molecule of N2 occupying an interstice in an amorphous oxide of Ga and Zn in the atomic ratio 1:5, site next to a void, relaxing at q = 0 to an N2 molecule with no N–metal bonds, Fermi level at the CBM, referenced to gas-phase N2 / r²SCAN (remark: a learned potential made the glass; not checked against measurements; without dispersion; one site in one model) / energy required to form the defect in charge state 0: 0.46 eV
bis(bis(trimethylsilyl)amido)germanium adsorbed on bare Cu(111), molecular adsorbate, areal density 0.67 nm⁻² / r²SCAN+rVV10 (remark: this method missed its lab check) / ΔE_ads (negative means binding): -2.18 eV